## B2 NiAl (Pm-3m)
DFT (r2SCAN) results
formation energy from the elements: -0.68 eV/atom
lab value: formation enthalpy -28.3 kcal/mol (CsCl type, 298 K)